crystal, symmetry, system, method, result
monoclinic K2Li3GaO4, "P2_1/c, monoclinic", "biaxial ε_∥ = -0.8%, (001) plane", PBE, "energy relative to the unstrained cell 0.704 meV/atom; mean in-plane stress, positive in tension -0.869 GPa"
orthorhombic Fe6CoPd, "Amm2, orthorhombic", [100]–[010] shear strain: +0.75%, EAM (force field), energy relative to the unstrained cell 0.244 meV/atom; shear stress 0.873 GPa
ordered MoSe0.5S1.5, -, "two-dimensional structure, ε = +2.4% along the shortest lattice translation, zero transverse strain", PET-MAD-S 1.6 (machine-learned potential), "energy relative to the unstrained cell 6.454 meV/atom; uniaxial stress, positive in tension 2.809 N/m"
monoclinic SnGe6Pb, "Pm, monoclinic", "+2% (100) biaxial strain, out-of-plane dimension fixed", PBE, "energy relative to the unstrained cell 7.306 meV/atom; mean in-plane stress, positive in tension 2.138 GPa"
Mg3ZnO4, R-3m, "-2.25% biaxial strain in the (10-10) plane, other dimensions held", PET-OMat-S+D3(BJ) (machine-learned potential), "energy relative to the unstrained cell 12.79 meV/atom; mean in-plane stress, positive in tension -10.01 GPa"
ScMn5Sn2C2, I4/mmm, +1.5% biaxial strain in the (110) plane, MACE-MPA-0 (machine-learned potential), "energy relative to the unstrained cell 3.681 meV/atom; mean in-plane stress, positive in tension 2.876 GPa"
trigonal ordered Hg0.5Zn0.5Se, "P3m1, trigonal", +2% uniaxial strain parallel to [0001], Stillinger-Weber (force field), "energy relative to the unstrained cell 2.047 meV/atom; uniaxial stress, positive in tension 1.327 GPa"
Ni, Fm-3m, +1.6% biaxial strain in the (111) plane, CHGNet 0.3.0 (machine-learned potential), "energy relative to the unstrained cell 5.635 meV/atom; mean in-plane stress, positive in tension 4.527 GPa"